{"formula": "H-terminated Si(100)-(2×1), one H per dimer atom", "case": "etch step (*Si)2SiF2 + HF(g) + HF(g) → (*Si)SiF3 + *SiH + HF(g) (HF breaking the Si-Si back bond, with a second HF as the proton's relay; once the site has reacted with 1 HF), cell area 1.18 nm²", "xc": "rev-vdW-DF2//r2SCAN+rVV10", "remark": "r2SCAN+rVV10 missed its lab check on barriers; other bonds change too", "activation energy from the adsorbed state [eV]": 1.48, "E_TS − E_separated reactants [eV]": 0.88, "backward barrier from the adsorbed product state [eV]": 2.19}
{"formula": "otherwise H-covered Si(001)-2×1, with its top two layers of Ge", "case": "reaction Cl* + H* → HCl(g) (recombinative desorption) at the two atoms of one dimer (Ge-Cl and Ge-H), surface supercell of 2.36 nm²", "xc": "r2SCAN+rVV10", "remark": "this method missed its lab check on barriers", "reaction barrier [eV]": 1.83, "backward barrier from the adsorbed products [eV]": 0.02, "ΔE‡_overall, largest rise from any state to a subsequent one, desorption step included [eV]": 2.13}
{"formula": "β-Si3N4(0001) surface with 6.0 NH2/nm² and 6.0 NH/nm²", "case": "reaction N-HfCl3* + NH3 + NH3 → N-HfCl2(NH2)* + NH3·HCl (co-reactant's ligand exchange; following N-H* + HfCl4 → N-HfCl3* + HCl; the grafted Hf is bonded to one N and three NH2 of the surface), surface supercell of 1.50 nm²", "xc": "r2SCAN+rVV10", "remark": "this method missed its lab check on barriers", "activation energy from the adsorbed state [eV]": 0.57, "E_TS − E(separated reactants) [eV]": -0.37, "reverse barrier height with respect to an intermediate [eV]": 0.43}
{"formula": "α-cristobalite SiO2(101) surface with 4.9 single silanols/nm²", "case": "etch step (*O)3GeF + HF(g) → (*O)2GeF2 + *OH (HF breaking the Ge-O back bond; Ge in place of the reacting Si atom), in-plane cell area of 1.63 nm²", "xc": "r2SCAN+rVV10", "remark": "this method missed its lab check on barriers; a lower path may exist", "activation energy from the adsorbed state [eV]": 1.28, "energy of the transition state with respect to the infinitely separated reactants [eV]": 0.60, "E_a (reverse) [eV]": 0.85}
{"formula": "clean (10-10) face of GaN", "case": "reaction Be (adatom) + Ga (top layer) → Be (top layer) + Ga (adatom) (an adatom's exchange into the top layer), surface supercell of 1.32 nm²", "xc": "ωB97M-V//r2SCAN+rVV10", "remark": "not checked against measurements", "reaction barrier [eV]": 0.52, "energy barrier of the reverse step [eV]": 2.61}
{"formula": "H-terminated Ge(100)-(2×1), one H per surface dimer atom", "case": "reaction Ge2H6 → GeH2(GeH3)* + H*, supercell area of 1.28 nm²", "xc": "HSE06-D3(BJ)//r2SCAN+rVV10", "remark": "r2SCAN+rVV10 missed its lab check on barriers", "activation barrier from the adsorbed state [eV]": 2.02, "energy of the transition state with respect to the separated reactants [eV]": 1.45}
{"formula": "amorphous HfO2 with 6.7 OH per nm²", "case": "reaction C2H5O* + H2O → EtOH + OH* at a full inhibitor layer of ethanol (bound by EtOH + OH* → C2H5O* + H2O; 5.9 per nm²), 1.19 nm² cell", "xc": "optB88-vdW//r2SCAN+rVV10", "remark": "r2SCAN+rVV10 missed its lab check on layers' densities and losses; one patch of a glass that a learned potential made; the reference surface relaxed to a lower form", "activation barrier from the adsorbed state [eV]": 0.73, "energy of the transition state with respect to the separated reactants [eV]": -0.33, "ΔE_rxn (separated reactants → adsorbed products) [eV]": -0.47, "overall reaction energy, separated reactants to separated products [eV]": 0.26, "ΔE_des (gaseous product) [eV]": 0.73}
{"formula": "SiC (4H polytype, (0001) surface, one OH on every top Si)", "case": "etch step (*C)3Si(OH) + HCl(g) → (*C)2SiCl(OH) + *CH (HCl breaking the Si-C back bond), in-plane cell area of 0.98 nm²", "xc": "rev-vdW-DF2//r2SCAN+rVV10", "remark": "r2SCAN+rVV10 missed its lab check on barriers; on the hexagonally stacked one of this polytype's two terraces", "activation energy from the adsorbed state [eV]": 3.69, "energy of the transition state with respect to the infinitely separated reactants [eV]": 3.39, "E_a (reverse) [eV]": 0.62}
{"formula": "amorphous Al2O3 with 7.2 OH/nm²", "case": "reaction OH* + BuNH2 → C4H10N* + H2O (BuNH2 = butylamine), supercell area of 1.11 nm²", "xc": "optB88-vdW//r2SCAN+rVV10", "remark": "r2SCAN+rVV10 missed its lab check on barriers; one patch of a glass that a learned potential made; the slab has a lower form", "activation barrier from the adsorbed state [eV]": 1.69, "energy of the transition state with respect to the separated reactants [eV]": -0.09}